According to PET-OMat-S (machine-learned potential), tetragonal Cu$_2$MnCl$_4$ [I$\bar{4}$, #82] has a volume of 22.9 Å³/atom.
According to PBEsol0, titanite-type CaGe$_2$O$_5$ [C2/c, #15] has a computed smallest direct gap of 5.310 eV.
At the SevenNet-0 (machine-learned potential) level, β-tridymite silicon(IV) oxide (+2.4% shear, axes [1$\bar{1}$00] and [0001]) shows an energy relative to the unstrained cell of 1.423 meV/atom and a shear stress of 1.100 GPa.
At the optPBE-vdW level, La4Rh4AlIn [C2/m] shows a formation energy of -0.78 eV/atom.
According to DFT (r2SCAN), Ti3TaTl2C2 [P3m1] (at 3 GPa) has a density of states within about 0.2 eV of the Fermi level of 0.353 states/eV per atom.
According to DFT (LDA), W2CrSe4Te2 [P3m1] (remark: doubtful: it includes the strain energy of another functional's geometry) has a formation energy of -0.33 eV/atom.
According to HSEsol, rhombohedral Mg$_2$LaBiO$_6$ [R3, #146] has a mean electron effective mass of 0.52 m_e.
At the DFT (PBEsol) level, hexagonal TiNiGe [P$\bar{6}$2m, #189] shows a density of 7.347 g/cm³, a mean distance to the nearest neighbour of 2.449 Å, a lattice constant a of 6.179 Å, a lattice constant c of 3.674 Å and a mean distance from the Ni site to its 12 nearest neighbours of 2.667 Å. As measured, TiNiGe (NiTiSi type, Pnma) has a density of 7.11 g/cm³ (293 K, X-ray density, X-ray diffraction).
According to DFT (PBEsol), a sheet of FeCoPI (+3% biaxial strain in its plane) has a density of states within about 0.2 eV of the Fermi level of 0.739 states/eV per atom.
According to HSE12s, rhombohedral ScPd$_2$Ga$_4$ [R$\bar{3}$m, #166] has a density of states within about 0.2 eV of the Fermi level of 0.290 states/eV per atom.
According to MACE-MPA-0 (machine-learned potential), tetragonal Hf$_2$IrGe$_2$ [P4/mbm, #127] has a shear modulus (Hill average) of 77.73 GPa, a Young's modulus (Hill average) of 202.0 GPa, an elastic constant C11 of 256.1 GPa, an elastic constant C12 of 136.2 GPa, an elastic constant C13 of 131.2 GPa and an elastic constant C33 of 211.1 GPa.
At the WC level, orthorhombic indium(II) sulfide [Pnnm, #58] (+1% [001] uniaxial strain) shows a computed band gap of 1.62 eV. When unstrained InS (orthorhombic, Pnnm) is measured, the band gap is 2.07 eV (4.2 K).